La2Cu2O2TeS in P4mm by r2SCAN → mean polar LO phonon energy 35 meV